Computed values

ordered Y3Sc0.5In0.5N4 (R-3m), biaxial ε∥ = -2%, (10-10) plane / PBEsol / strain normal to the (10-10) plane 1.165 %
Li4Au2GaPb (R3m), biaxial ε∥ = -1%, (10-10) plane / PBE / strain normal to the (10-10) plane 1.007 %
Ga5Al3P4As4 (R3m), +2% biaxial strain in the (10-10) plane / PBEsol / strain normal to the (10-10) plane -1.196 %
ScVC2 (R-3m), biaxial ε∥ = -1.2%, (10-10) plane / PBE / strain normal to the (10-10) plane 0.743 %
NdAuAl4Ge2 (R-3m), biaxial ε∥ = -1%, (10-10) plane / PBE / strain normal to the (10-10) plane 0.639 %
La2Au4GaSb (R-3m), biaxial ε∥ = +1.2%, (10-10) plane / PBEsol / strain normal to the (10-10) plane -1.810 %
InAlPAs (R3m), +2% biaxial strain in the (10-10) plane / PBEsol / strain normal to the (10-10) plane -1.427 %
La2Au4CdGe (R-3m), biaxial ε∥ = +1.6%, (10-10) plane / PBEsol / strain normal to the (10-10) plane -2.024 %
delafossite CuInO2, biaxial ε∥ = +0.8%, (10-10) plane / PBE / strain normal to the (10-10) plane -0.782 %
PdAu (R-3m), -0.5% biaxial strain in the (10-10) plane / PBEsol / strain normal to the (10-10) plane 0.603 %
Pb3Sn2S2Se3 (R-3m), biaxial ε∥ = +3%, (10-10) plane / PBE / strain normal to the (10-10) plane -2.560 %
Na2HCl (R-3m), biaxial ε∥ = +1%, (10-10) plane / PBE / strain normal to the (10-10) plane -0.759 %
HfTiC (R3m), biaxial ε∥ = +0.5%, (10-10) plane / PBEsol / strain normal to the (10-10) plane -0.270 %
SrHfCu10 (P6/mmm), biaxial ε∥ = +0.75%, (10-10) plane / PBEsol (remark: doubtful) / strain normal to the (10-10) plane -0.783 %
Zr4C3N (R-3m), biaxial ε∥ = -1.6%, (10-10) plane / PBE / strain normal to the (10-10) plane 0.833 %
YSc4N5 (R-3m), -1.6% biaxial strain in the (10-10) plane / PBEsol / strain normal to the (10-10) plane 0.821 %
K4AlTaCl12 (R-3m), biaxial ε∥ = +1.6%, (10-10) plane / PBEsol / strain normal to the (10-10) plane -0.892 %
CdMnAsCl (R3m), biaxial ε∥ = -1%, (10-10) plane / PBE (remark: not the ground state) / strain normal to the (10-10) plane 1.284 %
ordered Hf0.4Zr0.6C (R-3m), biaxial ε∥ = +1%, (10-10) plane / PBE / strain normal to the (10-10) plane -0.503 %
TaW3C2 (P63/mmc), -1.5% biaxial strain in the (10-10) plane / PBEsol / strain normal to the (10-10) plane 1.656 %
NaBiO2 (R-3m), biaxial ε∥ = +4.5%, (10-10) plane / PBE / strain normal to the (10-10) plane -2.481 %
ordered Sc0.5Al0.5N (R3m), biaxial ε∥ = +0.75%, (10-10) plane / PBEsol / strain normal to the (10-10) plane -0.622 %